First-principles data

## LaHSe2 (P21/m)
r2SCAN+D3(BJ) results
formation energy: -1.47 eV/atom

## ordered Cd0.25Zn0.75Te (P-4m2), +0.8% biaxial strain in the (001) plane
DFT (r2SCAN) results
static dielectric constant: 10.8

## LiAg3I4 (I-42m), +2% biaxial strain in the (001) plane
hybrid DFT (HSE06) results
calculated band gap: 3.03 eV

## PdNiSi4 (R-3m)
DFT (PBEsol) results
lowest optical phonon at the zone centre (negative if imaginary): 69.61 cm⁻¹
resistivity from phonons at 300 K (in the basal plane): 19.13 μΩ cm
resistivity from phonons at 300 K (along c): 22.11 μΩ cm
electron-phonon coupling constant λ: 0.500
electrons' mean free path at 300 K: 7.023 nm

## L12 CrPd3 (Pm-3m)
HSE03 results
calculated band gap: 0.00 eV

## CdSb2 (I4122), -0.75% biaxial strain in the (110) plane
DFT-LDA results
volume: 29.7 Å³/atom

## RuNi2Al3 (P4/mmm)
DFT (PBEsol) results
remark: without LO-TO splitting
highest zone-center phonon frequency: 379 cm-1

## LaAuGa6 (P4/mmm)
PET-OMAD-S (machine-learned potential) results
remark: without LO-TO splitting
highest zone-center phonon frequency: 247 cm-1